First-principles data

1. α-cristobalite SiO₂(101) with 4.9 Q³ silanols/nm², N atom (in C2H7AlN; bonded to 2 H and Al; accepting an H bond from O) of the adsorbed product of the step O-AlEt2* + NH3 → O-AlEt(NH2)* + C2H6 (earlier: AlEt3 monomer binds at O-H and loses Et as C2H6), surface concentration Γ = 0.61 nm⁻²: PBEsol ΔSCF on r²SCAN+rVV10 geometries (remark: not checked against measurements; the product may have lower forms) XPS chemical shift of N 1s vs. N bonded to 3 H in NH₃(g) -1.59 eV